Calculated properties

indium gallium zinc oxide [No. 160], F incorporated on the O sublattice (F_{O}), RTA at 300 K, ordered model, O site with 1 Ga and 3 Zn neighbors, q = +1, defect density 1e20 cm⁻³, without phonon-carrier scattering
functional: PBEsol (partly with r2SCAN force constants) + T-matrix and Boltzmann transport
remark: the same calculation in r2SCAN missed its lab check on dopants that give free carriers; the defect's scattering is probably a little low; the real, disordered material conducts heat much less well
phonon MFP at 50% thermal conductivity accumulation: 190 nm

molybdenum [No. 229], decohesion at a (100) layer of tellurium atoms substituting for molybdenum, Γ_Te = 2.52 nm⁻² (1 per 4 primitive 2D cells), cell charge q = 0, cleaved between atomic planes spaced by 1.58 Å
functional: r2SCAN+rVV10 on r2SCAN geometries
remark: the same calculation in r2SCAN missed its lab check; r2SCAN probably overstates the clean faces' magnetism
change in relaxed work of separation per Te atom (bulk-to-surface segregation energy, negative if embrittling): -3.65 eV
relative change in relaxed cleavage energy compared with the pristine crystal: -19.6 %

gas-phase dissociative ionization e⁻ + MnCp(CO)(N2) → MnCp(CO)⁺ + N2 + 2 e⁻
functional: PBE0-D3(BJ)//ωB97X-D3(BJ)
remark: not checked against measurements; a ground state's spin is unsure
thermochemical onset at 0 K: 6.43 eV

α-cristobalite SiO2(101) surface with 4.9 single silanol groups/nm², reaction Mg-O-H* + Zr(NMe2)4 → Mg-O-Zr(NMe2)3* + HNMe2 (next cycle's ligand exchange; following O-H* + MgCp2 → O-Mg(C5H5)* + CpH and then O-Mg(C5H5)* + H2O → O-Mg(OH)* + CpH; the grafted Mg is bonded to two O and one OH of the surface), slab area 1.63 nm² per cell
functional: r2SCAN+rVV10
remark: not checked against measurements; includes a rearrangement of the surface; the starting surface has a lower form
E_ads before reaction (negative = bound): -2.01 eV